First-principles data

Compound & Space group & Theory & Result \\
\hline
Hg$_{2}$SeIBr & C2/m & r2SCAN+rVV10 & occupation n_5d per Hg atom 9.9; mercury 5d band centre (filled states only, valence band top at zero) -6.33 eV; occupation n_4p per Se atom 4.7; selenium 4p band centre (filled states only, valence band top at zero) -2.21 eV; occupation n_5p per I atom 5.5; iodine 5p band centre (filled states only, valence band top at zero) -1.53 eV \\
Y5Sc4Ir4 & I4/m & r²SCAN & occupation n_4d per Y atom 2.0; centre of gravity of the occupied Y 4d states with respect to the Fermi energy -2.01 eV; occupation n_3d per Sc atom 1.8; centre of gravity of the occupied Sc 3d states with respect to the Fermi energy -1.97 eV; occupation n_5d per Ir atom 8.2; centre of gravity of the occupied Ir 5d states with respect to the Fermi energy -2.72 eV \\
Cs5OBrCl2 & Immm & r2SCAN+rVV10 & occupation n_3p per Cl atom 5.8; chlorine 3p band centre (filled states only, valence band top at zero) -4.25 eV \\
Mg$_{6}$In$_{2}$Sn & P4$_{2}$/mnm & r²SCAN & occupation n_5s per In atom 1.6; centre of gravity of the occupied In 5s states with respect to the Fermi energy -5.51 eV; occupation n_5p per In atom 3.2; centre of gravity of the occupied In 5p states with respect to the Fermi energy -2.75 eV; occupation n_5s per Sn atom 1.7; centre of gravity of the occupied Sn 5s states with respect to the Fermi energy -7.13 eV \\
LaAu2GeSi & I4mm & r²SCAN & occupation n_5d per La atom 2.2; centre of gravity of the occupied La 5d states with respect to the Fermi energy -2.86 eV; occupation n_4f per La atom 0.2; centre of gravity of the occupied La 4f states with respect to the Fermi energy -2.04 eV; occupation n_5d per Au atom 9.6; centre of gravity of the occupied Au 5d states with respect to the Fermi energy -5.35 eV \\
K2CuVSe4 & Fddd & r2SCAN+rVV10 & occupation n_3p per K atom 6.0; potassium 3p band centre (filled states only, valence band top at zero) -13.72 eV; occupation n_3d per Cu atom 9.6; copper 3d band centre (filled states only, valence band top at zero) -2.23 eV; occupation n_3d per V atom 3.8; vanadium 3d band centre (filled states only, valence band top at zero) -2.36 eV \\
CaLa$_{2}$NbO$_{6}$ & R$\bar{3}$ & r²SCAN & occupation n_5d per La atom 1.2; lanthanum 5d band centre (filled states only, valence band top at zero) -5.61 eV; occupation n_4f per La atom 0.2; lanthanum 4f band centre (filled states only, valence band top at zero) -4.34 eV; occupation n_4d per Nb atom 2.7; niobium 4d band centre (filled states only, valence band top at zero) -5.51 eV \\
LaRhPb & P$\bar{6}$2m & r²SCAN & occupation n_6s per Pb atom 1.5; centre of gravity of the occupied Pb 6s states with respect to the Fermi energy -8.80 eV; occupation n_6p per Pb atom 2.6; centre of gravity of the occupied Pb 6p states with respect to the Fermi energy -2.40 eV \\
ZnPtTeO$_{6}$ & P$\bar{3}$1c & r²SCAN & occupation n_3d per Zn atom 9.9; zinc 3d band centre (filled states only, valence band top at zero) -4.89 eV; occupation n_5d per Pt atom 7.6; platinum 5d band centre (filled states only, valence band top at zero) -3.71 eV; occupation n_5s per Te atom 0.8; tellurium 5s band centre (filled states only, valence band top at zero) -10.11 eV \\
Pb3OSeS & P2_1/m & r2SCAN+rVV10 & occupation n_6s per Pb atom 1.8; lead 6s band centre (filled states only, valence band top at zero) -7.12 eV; occupation n_6p per Pb atom 1.3; lead 6p band centre (filled states only, valence band top at zero) -3.05 eV; occupation n_2p per O atom 4.9; oxygen 2p band centre (filled states only, valence band top at zero) -3.30 eV \\
C$_{16}$H$_{13}$IN$_{2}$S & P$\bar{1}$ & r2SCAN+rVV10 & occupation n_3p per S atom 3.8; sulfur 3p band centre (filled states only, valence band top at zero) -3.74 eV; occupation n_5p per I atom 5.7; iodine 5p band centre (filled states only, valence band top at zero) -0.19 eV \\
Ba$_{4}$InN & Cmcm & r2SCAN+rVV10 & occupation n_2p per N atom 4.7; centre of gravity of the occupied N 2p states with respect to the Fermi energy -1.77 eV \\
strontium hydroxychloride & P6$_{3}$mc & r²SCAN & occupation n_2p per O atom 5.2; oxygen 2p band centre (filled states only, valence band top at zero) -1.15 eV; occupation n_1s per H atom 0.3; hydrogen 1s band centre (filled states only, valence band top at zero) -3.90 eV; occupation n_3p per Cl atom 5.8; chlorine 3p band centre (filled states only, valence band top at zero) -1.04 eV \\
RhAs & Pnma & r²SCAN & occupation n_4d per Rh atom 8.2; centre of gravity of the occupied Rh 4d states with respect to the Fermi energy -3.30 eV; occupation n_4s per As atom 1.6; centre of gravity of the occupied As 4s states with respect to the Fermi energy -12.29 eV; occupation n_4p per As atom 3.3; centre of gravity of the occupied As 4p states with respect to the Fermi energy -4.92 eV \\
Ba2SiTe4 & Pnma & r2SCAN+rVV10 & occupation n_5p per Ba atom 6.0; barium 5p band centre (filled states only, valence band top at zero) -13.51 eV; occupation n_3p per Si atom 2.5; occupation n_5s per Te atom 1.8; tellurium 5s band centre (filled states only, valence band top at zero) -10.51 eV; occupation n_5p per Te atom 4.9 \\
La$_{2}$AuAlTe$_{5}$ & Cmc2$_{1}$ & r2SCAN+rVV10 & occupation n_5s per Te atom 1.7; tellurium 5s band centre (filled states only, valence band top at zero) -11.20 eV; occupation n_5p per Te atom 4.4; tellurium 5p band centre (filled states only, valence band top at zero) -2.63 eV \\
CeEuNi$_{2}$Sn$_{4}$ & Amm2 & r²SCAN & occupation n_4f per Eu atom 6.8; centre of gravity of the occupied Eu 4f states with respect to the Fermi energy -0.38 eV; occupation n_3d per Ni atom 8.9; centre of gravity of the occupied Ni 3d states with respect to the Fermi energy -1.94 eV; occupation n_5s per Sn atom 1.3; centre of gravity of the occupied Sn 5s states with respect to the Fermi energy -7.75 eV \\
Ca$_{3}$Ag$_{3}$Sn & C2/m & r²SCAN & occupation n_4d per Ag atom 9.9; centre of gravity of the occupied Ag 4d states with respect to the Fermi energy -4.99 eV; occupation n_5s per Sn atom 1.7; centre of gravity of the occupied Sn 5s states with respect to the Fermi energy -7.24 eV; occupation n_5p per Sn atom 3.8; centre of gravity of the occupied Sn 5p states with respect to the Fermi energy -2.05 eV \\
Sr$_{2}$Pd$_{3}$PtAs$_{4}$ & P$\bar{4}$m2 & r²SCAN & occupation n_4d per Pd atom 9.3; centre of gravity of the occupied Pd 4d states with respect to the Fermi energy -3.45 eV; occupation n_5d per Pt atom 9.1; centre of gravity of the occupied Pt 5d states with respect to the Fermi energy -3.39 eV; occupation n_4s per As atom 1.7; centre of gravity of the occupied As 4s states with respect to the Fermi energy -11.35 eV \\
RbVO$_{2}$(IO$_{3}$)$_{2}$ & P$\bar{1}$ & r²SCAN & occupation n_2p per O atom 4.9; oxygen 2p band centre (filled states only, valence band top at zero) -2.15 eV \\
LaRhGe2 & Immm & r²SCAN & occupation n_5d per La atom 2.2; centre of gravity of the occupied La 5d states with respect to the Fermi energy -2.62 eV; occupation n_4f per La atom 0.2; centre of gravity of the occupied La 4f states with respect to the Fermi energy -1.74 eV; occupation n_4d per Rh atom 8.3; centre of gravity of the occupied Rh 4d states with respect to the Fermi energy -2.57 eV \\
MgAgAu & Cmcm & r²SCAN & occupation n_4d per Ag atom 9.9; centre of gravity of the occupied Ag 4d states with respect to the Fermi energy -5.07 eV; occupation n_5d per Au atom 9.8; centre of gravity of the occupied Au 5d states with respect to the Fermi energy -4.96 eV \\
RbAgThCl$_{6}$ & P$\bar{3}$1c & r2SCAN+rVV10 & occupation n_4p per Rb atom 6.0; rubidium 4p band centre (filled states only, valence band top at zero) -9.30 eV; occupation n_4d per Ag atom 9.9; silver 4d band centre (filled states only, valence band top at zero) -1.40 eV; occupation n_6d per Th atom 2.0; occupation n_5f per Th atom 0.6 \\
CuAlTeS & Cc & r²SCAN & occupation n_3d per Cu atom 9.8; copper 3d band centre (filled states only, valence band top at zero) -1.87 eV; occupation n_3p per Al atom 1.7; occupation n_5s per Te atom 1.7; tellurium 5s band centre (filled states only, valence band top at zero) -11.66 eV; occupation n_5p per Te atom 4.6 \\
K$_{2}$EuGeSe$_{5}$ & P2$_{1}$/c & r2SCAN+rVV10 & occupation n_3p per K atom 6.0; potassium 3p band centre (filled states only, valence band top at zero) -15.28 eV; occupation n_5d per Eu atom 1.4; occupation n_4f per Eu atom 6.9; europium 4f band centre (filled states only, valence band top at zero) -0.11 eV; occupation n_4s per Ge atom 1.3 \\
Bi$_{3}$Sb & Pmm2 & r2SCAN+rVV10 & occupation n_5p per Sb atom 3.3; centre of gravity of the occupied Sb 5p states with respect to the Fermi energy -2.61 eV \\
Zr$_{5}$CdPb$_{3}$ & P6$_{3}$/mcm & r²SCAN & occupation n_4d per Zr atom 3.2; centre of gravity of the occupied Zr 4d states with respect to the Fermi energy -1.48 eV; occupation n_4d per Cd atom 9.9; centre of gravity of the occupied Cd 4d states with respect to the Fermi energy -9.28 eV; occupation n_6s per Pb atom 1.5; centre of gravity of the occupied Pb 6s states with respect to the Fermi energy -9.14 eV \\
K4AuO4 & I4/m & r²SCAN & occupation n_3p per K atom 5.9; potassium 3p band centre (filled states only, valence band top at zero) -12.79 eV; occupation n_5d per Au atom 8.5; gold 5d band centre (filled states only, valence band top at zero) -4.89 eV; occupation n_2p per O atom 5.1; oxygen 2p band centre (filled states only, valence band top at zero) -1.59 eV \\
Nb$_{2}$RhTe$_{6}$ & C2/m & r2SCAN+rVV10 & occupation n_5p per Te atom 4.1; centre of gravity of the occupied Te 5p states with respect to the Fermi energy -2.93 eV \\
C$_{8}$H$_{5}$ClN$_{2}$O$_{6}$ & P$\bar{1}$ & r2SCAN+rVV10 & occupation n_2p per C atom 2.5; carbon 2p band centre (filled states only, valence band top at zero) -4.55 eV; occupation n_1s per H atom 0.7; hydrogen 1s band centre (filled states only, valence band top at zero) -4.77 eV; occupation n_2p per O atom 4.4; oxygen 2p band centre (filled states only, valence band top at zero) -3.00 eV \\
Ce$_{2}$VO$_{2}$Se$_{2}$ & C2/m & r²SCAN & occupation n_2p per O atom 4.7; oxygen 2p band centre (filled states only, valence band top at zero) -5.08 eV; occupation n_4p per Se atom 4.7; selenium 4p band centre (filled states only, valence band top at zero) -3.61 eV \\
Ba$_{2}$Pd$_{3}$Sn$_{4}$Ge & P$\bar{4}$m2 & r²SCAN & occupation n_5p per Ba atom 6.0; centre of gravity of the occupied Ba 5p states with respect to the Fermi energy -13.58 eV; occupation n_4d per Pd atom 9.4; centre of gravity of the occupied Pd 4d states with respect to the Fermi energy -3.08 eV; occupation n_5s per Sn atom 1.5; centre of gravity of the occupied Sn 5s states with respect to the Fermi energy -7.27 eV \\